With GGA-PBE, we obtain for the neutral point defect V_Ag in chalcopyrite silver gallium sulfide (32-site supercell) (remark: doubtful) a net spin moment of the cell of 0.041 μB and a largest spin moment on one atom of 0.003 μB.
Calculations on Si substituting for P (site 2 of 4) in GaAl4P4As [Cm] (1 in 12) with PET-OMAD-S (machine-learned potential) yield a substitution energy of 2.28 eV.